crystal  functional  p-type doping limit above the valence-band top [eV]  n-type doping limit below the conduction-band bottom [eV]
defect chalcopyrite Ga2ZnSe4  the study of doping limits (r²SCAN+rVV10, against HSE06's band edges)  0.64  0.52